Computed values

HfCuAl2 in P4/mmm, tetragonal
functional: DFT-r2SCAN
density ρ: 7.76 g cm⁻³
E_hull (compound itself excluded from the hull): 62 meV atom⁻¹
E_coh per atom: 4.75 eV/atom
DOS(E_F): 0.32 per eV per atom

Heusler Fe2TiSn in Fm-3m, cubic
functional: DFT-r2SCAN
density ρ: 8.01 g cm⁻³
E_coh per atom: 4.43 eV/atom
DOS(E_F): 0.552 per eV per atom